reactant complex of the gas-phase reaction Mo(N(CH3)2)4 + cyclo[NHSiH2NHSiH2] → Mo(cyclo[NSiH2NHSiH2])(N(CH3)2)3 + HN(CH3)2, singlet; second reactant: a molecular model of a silazane ring of two Si; surface modeled: silicon nitride
functional: ωB97X-V
d(N–Si) of the additional bond between the reactants: 2.01 Å
N-Si Mayer bond order (extra bond between the reactants): 0.56
net charge of the first reactant fragment from Hirshfeld population analysis: 0.22 e